| Formula | Space group | Functional | Least direct gap by evGW0 [eV] |
|---|---|---|---|
| spinel ZnGa2O4 | Fd-3m | evGW0 from r2SCAN | 5.54 |
| ScO2 | C2/m | evGW0 from r2SCAN | 6.57 |